HSE06 run on Au₂Ho (I4/mmm, no. 139), (001) face, 9.0 Å thick finished: electron work function = 4.68 eV
PET-OMat-S (machine-learned potential) run on Ca₄La (R-3m, no. 166), (11-20) face, 5.7 Å thick finished: specific surface energy = 0.52 J/m2
mTASK run on Nb2Mo2O11 (R-3m), sheet, 1 layer finished: effective mass of electrons = 0.58 m_0
N12 run on CN₂Ti₃ (Cmcm, no. 63), (010) face, 12.7 Å thick (remark: doubtful: it includes the strain energy of another functional's geometry) finished: specific surface energy = 1.56 J/m2
LDA run on CaF2-type cobalt disilicide, Sn on the Co site, 1 out of 8 (remark: doubtful: it includes the strain energy of another functional's geometry) finished: energy of substitution = 4.37 eV
MACE-MPA-0 (machine-learned potential) run on Cd2AlIn3O8 (R-3m) finished: E_f = -1.82 eV per atom
r2SCAN run on In6As5P (P31m) finished: E_f = -0.38 eV per atom
HSE06 run on ordered InP₀.₆₂₅As₀.₂₅Sb₀.₁₂₅ (Amm2, no. 38), Se on the As site (site 2 of 2), Se doping level: 16.7% finished: calculated largest gap near EF = 0.628 eV, calculated HOMO-LUMO energy gap ΔEHL = 0.000 eV
HSEsol run on Rh₂YZn₃ (P6/mmm, no. 191) finished: D(E) averaged from about 0.4 eV below to about 0.4 eV above EF = 0.400 states/eV per atom
rMS-RPBEl run on Ge₂Hf₃ (P4/mbm, no. 127), Na on the Hf site (4-fold site), 1 out of 18 finished: D(E) averaged from about 0.4 eV below to about 0.4 eV above EF = 0.581 states/eV per atom
r2SCAN run on BaBiLi (P6₃/mmc, no. 194), S on the Bi site, 1 out of 8 finished: energy of substitution = -0.58 eV
r2SCAN run on Hf₂NiZr (P4/mmm, no. 123), Y on the Hf site, 1 out of 16 finished: D(E) averaged from about 0.4 eV below to about 0.4 eV above EF = 0.944 states/eV per atom
PBEsol run on Np2Ni2In (P4/mbm), (100) surface, 3.5 Å film (remark: not the ground state) finished: specific surface energy = 1.64 J/m2
HISS run on AsIrSb (P2₁/c, no. 14), (001) face, 5.9 Å thick finished: calculated band gap Eg = 0.00 eV [measured: bulk AsIrSb (phase not stated): band gap 0.4 eV (ceramic, thermal gap, approximate, from data up to 800 K, resistivity vs temperature)]
EAM (force field) run on Zr4CoPt (I422) finished: polycrystalline shear modulus in the Voigt-Reuss-Hill approximation = 26.87 GPa, modulus of elasticity (Hill average) = 75.47 GPa, c11 = 150.0 GPa, c12 = 135.9 GPa, c13 = 110.2 GPa, c33 = 172.3 GPa
optPBE-vdW run on La₂Se₁₂Ti₁₃ (C2/m, no. 12), distant dopant pair finished: D(E) averaged from about 0.4 eV below to about 0.4 eV above EF = 0.773 states/eV per atom